Calculated properties

We ran r²SCAN+rVV10 on the Pd(001)/P4mm-PbZr₀.₅Ti₀.₅O₃(001)/Pd(001) junction in short circuit (16 cation planes thick, ending in (Zr,Ti)O2 below and PbO above, ordered alloy, fcc Pd strained to fit the film, single domain, polarized toward the top interface, planes counted from the interface that the polarization points away from) (remark: not checked against measurements) and found that its cation ⟨q_Bader⟩ in cation layer 13 is 2.45 e, its cation ⟨q_Bader⟩ in cation layer 14 is 1.40 e, its cation ⟨q_Bader⟩ in cation layer 15 is 2.44 e and its cation ⟨q_Bader⟩ in cation layer 16 is 1.02 e.